Computed values

formula	case	theory	distance between the Zn and Br atoms of the bond being made [Å]	Mayer's bond order for the nascent zinc-bromine bond
transition state for the gas-phase ligand-exchange reaction BBr(CH<sub>2</sub>CH<sub>3</sub>)<sub>2</sub> + Zn(C<sub>2</sub>H<sub>5</sub>)<sub>2</sub> → B(CH<sub>2</sub>CH<sub>3</sub>)<sub>3</sub> + Zn(C<sub>2</sub>H<sub>5</sub>)Br	singlet path	ωB97X-D3(BJ)	2.72	0.25